Simulation summary

LAK on r²SCAN geometries gives a Zn atom (neighbours O at 1.88, 1.88 and 2.07 Å; H at 1.64 Å; nearest metal Zn at 2.78 Å; 1.64 Å from the defect) at an O vacancy holding two H (charge +1; as two H on metals; the missing O was bonded to 2 Ga and 2 Zn; nearest metals Ga at 1.8 Å, Zn at 2.1 Å, Ga at 2.7 Å, Zn at 3.0 Å and Zn at 3.6 Å) in amorphous InGaZnO4 of low density (5.24 g/cm³) (remark: a learned potential made the glass; the structure isn't a minimum in HSE06; this form is never the stable one in HSE06) a s-projected atomic spin population (PAW sphere) of -0.011 electrons, a p-orbital spin population in the atom's PAW sphere of 0.027 electrons and a net spin of d character in the atom's projector augmented-wave sphere of 0.102 electrons. r²SCAN predicts that an In atom (neighbours O at 2.04, 2.09, 2.13, 2.16 and 2.21 Å; nearest metal Ga at 2.99 Å; 4.52 Å from the defect) at an O vacancy (charge +1; the missing O was bonded to 4 Zn; nearest metals Zn at 1.8 Å, Zn at 2.1 Å, Zn at 2.7 Å, Zn at 2.8 Å and Ga at 3.5 Å) in amorphous In-Ga-Zn-O (In:Ga:Zn = 1:3:6) (remark: a learned potential made the glass; this form is never the stable one in HSE06) has a s-projected atomic spin population (PAW sphere) of 0.004 electrons, a p-orbital spin population in the atom's PAW sphere of 0.003 electrons and a net spin of d character in the atom's projector augmented-wave sphere of 0.001 electrons. LAK on r²SCAN geometries gives a Zn atom (neighbours O at 1.95, 1.96, 1.98 and 2.14 Å; H at 1.73 Å; nearest metal Ga at 2.88 Å; 1.73 Å from the defect) at interstitial H (charge 0; as H on metal; nearest metals Zn at 1.7 Å, In at 2.6 Å, In at 2.7 Å, Zn at 3.0 Å and Ga at 3.0 Å) in amorphous In-Ga-Zn oxide (In:Ga:Zn = 3:1:2) (remark: a learned potential made the glass; the structure isn't a minimum in HSE06; this form is never the stable one in HSE06) a s-projected atomic spin population (PAW sphere) of -0.010 electrons, a p-orbital spin population in the atom's PAW sphere of 0.016 electrons and a net spin of d character in the atom's projector augmented-wave sphere of 0.081 electrons. HSE06 on r²SCAN geometries predicts that an In atom (neighbours O at 2.07, 2.09, 2.10, 2.19, 2.27 and 2.52 Å; nearest metal Zn at 3.03 Å; 4.99 Å from the defect) at an O vacancy (charge +1; the missing O was bonded to 1 In, 1 Ga and 2 Zn; nearest metals Ga at 1.7 Å, Zn at 2.3 Å, In at 2.4 Å, Zn at 2.5 Å and Zn at 3.3 Å) in amorphous In-Ga-Zn-O (In:Ga:Zn = 4:1:1) (remark: a learned potential made the glass; it may ionize in a larger cell; this form is never the stable one in HSE06) has a s-projected atomic spin population (PAW sphere) of 0.005 electrons, a p-orbital spin population in the atom's PAW sphere of 0.003 electrons and a net spin of d character in the atom's projector augmented-wave sphere of 0.001 electrons. HSE06 on r²SCAN geometries gives an In atom (neighbours O at 2.09, 2.11 and 2.27 Å; nearest metal In at 3.20 Å; 2.19 Å from the defect) with the most spin in its sphere at an O vacancy (charge +1; the missing O was bonded to 3 In and 1 Zn; nearest metals In at 2.2 Å, In at 2.2 Å, Zn at 2.7 Å, In at 2.8 Å and Zn at 3.7 Å) in amorphous In-Ga-Zn oxide (In:Ga:Zn = 10:1:1) (remark: a learned potential made the glass; this form is never the stable one in HSE06) a s-projected atomic spin population (PAW sphere) of 0.170 electrons, a p-orbital spin population in the atom's PAW sphere of 0.087 electrons and a net spin of d character in the atom's projector augmented-wave sphere of 0.002 electrons. LAK on r²SCAN geometries predicts that an In atom (neighbours O at 2.10, 2.11, 2.13, 2.15, 2.26 and 2.29 Å; nearest metal Zn at 2.81 Å; 4.74 Å from the defect) at an O vacancy (charge +1; the missing O was bonded to 1 In, 1 Ga and 2 Zn; nearest metals Zn at 1.9 Å, Zn at 1.9 Å, Ga at 2.0 Å, In at 2.4 Å and In at 3.3 Å) in amorphous In-Ga-Zn-O (In:Ga:Zn = 2:3:1) (remark: a learned potential made the glass; the structure isn't a minimum in HSE06; this form is never the stable one in HSE06) has a s-projected atomic spin population (PAW sphere) of 0.002 electrons, a p-orbital spin population in the atom's PAW sphere of 0.001 electrons and a net spin of d character in the atom's projector augmented-wave sphere of 0.001 electrons. LAK on r²SCAN geometries gives an O atom (neighbours Ga at 1.83 Å (which has 4 O), Zn at 1.97 Å (3 O), In at 2.12 Å (5 O); H at 2.08 Å; 2.08 Å from the defect) at an O vacancy holding two H (charge +1; as two H on metals; the missing O was bonded to 1 In, 1 Ga and 2 Zn; nearest metals Ga at 1.7 Å, Zn at 1.9 Å, Zn at 2.3 Å, In at 2.8 Å and Zn at 3.5 Å) in amorphous In-Ga-Zn-O (In:Ga:Zn = 1:3:2) (remark: a learned potential made the glass; this form is never the stable one in HSE06) a s-projected atomic spin population (PAW sphere) of 0.013 electrons and a p-orbital spin population in the atom's PAW sphere of 0.189 electrons. LAK on r²SCAN geometries gives a Ga atom (neighbours O at 1.82, 1.83, 1.84 and 2.10 Å; nearest metal Ga at 2.83 Å; 2.32 Å from the defect) at an O vacancy (charge +1; the missing O was bonded to 3 Ga; nearest metals Ga at 1.9 Å, Ga at 2.3 Å, Zn at 2.8 Å, Ga at 3.0 Å and Zn at 3.4 Å) in amorphous Ga-Zn mixed oxide with a molar Ga-to-Zn ratio of 1:1 (remark: a learned potential made the glass; this form is never the stable one in HSE06) a s-projected atomic spin population (PAW sphere) of 0.002 electrons, a p-orbital spin population in the atom's PAW sphere of 0.002 electrons and a net spin of d character in the atom's projector augmented-wave sphere of 0.002 electrons.